Ag5Ga (#12)
functional: DFT-r2SCAN
imaginary part of the interband dielectric function at 0.5 eV: 82
imaginary part of the interband dielectric function at 0.75 eV: 46
imaginary part of the interband dielectric function at 1 eV: 26
imaginary part of the interband dielectric function at 1.25 eV: 17
imaginary part of the interband dielectric function at 1.5 eV: 9.6
imaginary part of the interband dielectric function at 2 eV: 8.3

Ta4VS8 (#194)
functional: DFT-r2SCAN
bulk modulus B: 90 GPa

FeSO4·2H2O (#56)
functional: r2SCAN+U
2p orbital population per O atom (occupied states): 5.0
centre of gravity of the occupied O 2p states with respect to the top of the valence band: -4.93 eV

BaSnSi3O9 (P-6c2)
functional: DFT-r2SCAN
rate of change of the band gap with pressure: 57.1 meV/GPa
calculated dE_g/d ln V: -6.79 eV
calculated direct band gap deformation potential ∂E_g,dir/∂ln V: -6.84 eV
bulk modulus under hydrostatic loading: 119 GPa

TaMoCN (#44)
functional: DFT-r2SCAN
V/N: 10.6 Å³ per atom

Ca4MgAu (#216)
functional: DFT-r2SCAN
elastic stiffness C11: 46.0 GPa
elastic stiffness C12: 20.9 GPa
elastic stiffness C44: 10.3 GPa

CaYbBr4 (Cmmm)
functional: DFT-HSE06
calculated direct band gap: 3.35 eV
calculated electronic band gap E_g with SOC included: 2.71 eV
calculated direct band gap with SOC: 2.71 eV

Y9In3O2 (P-3m1)
functional: DFT-r2SCAN
formation enthalpy: -1.21 eV/atom

LaMgPt2P2 (P-3m1)
functional: DFT-r2SCAN
mean atoms-in-molecules (AIM) charge on La: 1.68 e
mean atoms-in-molecules (AIM) charge on Mg: 1.67 e
mean atoms-in-molecules (AIM) charge on Pt: -1.04 e
mean atoms-in-molecules (AIM) charge on P: -0.63 e

In2(N2H6)F8·2H2O (#2)
functional: r2SCAN+rVV10
principal EFG component V_zz at the N site: 8.44 ×10²¹ V/m²
N-site field-gradient asymmetry parameter: 0.14
magnitude of the N quadrupole coupling constant: 4.17 MHz
highest NQR transition frequency for N: 3.27 MHz
principal EFG component V_zz at the In site: -3.31 ×10²¹ V/m²
In-site field-gradient asymmetry parameter: 0.66

InSbS (Cm)
functional: r2SCAN+rVV10
elastic stiffness C11: 71.1 GPa
elastic stiffness C12: 22.9 GPa
elastic stiffness C13: 20.5 GPa
elastic stiffness C22: 96.8 GPa
elastic stiffness C23: 24.9 GPa
elastic stiffness C33: 36.9 GPa

Rb2CdPb (#63)
functional: r2SCAN shifted to the HSE06 gap with spin–orbit coupling
real part of the refractive index for E ∥ a at 589 nm: 2.18
refractive index n_b at 589 nm: 3.65
n_c(589 nm): 3.31

SrMgAl (#74)
functional: DFT-r2SCAN
reflectivity at 450 nm: 55 %
reflectivity at 550 nm: 62 %
reflectivity at 633 nm: 64 %
reflectivity at 650 nm: 64 %

Ag2Au3Ga2 (#12)
functional: DFT-r2SCAN
bulk modulus B: 100 GPa

SrNi2Sn2 (Fddd)
functional: DFT-r2SCAN
density of states at the Fermi level with spin-orbit coupling: 0.61 per eV per atom

Sr2PdTeO6 (C2/m)
functional: DFT-r2SCAN
elastic stiffness C46: 7.7 GPa

La3Pd6Al2 (Im-3m)
functional: DFT-r2SCAN
number of interstitial electrons per formula unit: 0.06

ordered Zr0.5Ti1.5Sb (#26)
functional: DFT-r2SCAN
abs(m_spin) on Zr (SOC): 0.19 μ_B

CoRhAl2 (#123)
functional: DFT-r2SCAN
mean atoms-in-molecules (AIM) charge on Co: -1.44 e
mean atoms-in-molecules (AIM) charge on Rh: -2.60 e
mean atoms-in-molecules (AIM) charge on Al: 2.02 e

LaCuZnFeO6 (#7)
functional: r2SCAN+U
Fe–O nearest-neighbor distance: 1.80 Å
Cu–O nearest-neighbor distance: 1.83 Å
Zn–O nearest-neighbor distance: 1.99 Å
La–O nearest-neighbor distance: 2.30 Å

CeBN2 (#2)
functional: DFT-r2SCAN
2p orbital population per N atom (occupied states): 4.0
centre of gravity of the occupied N 2p states with respect to the top of the valence band: -4.68 eV

RbNpH2Br8 (P-1)
functional: r2SCAN+rVV10
abs(m_spin) on Np (SOC): 2.16 μ_B

pyrochlore Yb2Mn2O7
functional: r2SCAN+U
valence band effective density of states N_v at 300 K: 3.4e+20 per cm³
spacing between the uppermost valence band and the next one of like spin: 0.00 eV
absolute energy difference between the majority- and minority-spin VBMs: 0.33 eV

NiPt3 (R-3m)
functional: DFT-HSE06
calculated bandgap: 0.00 eV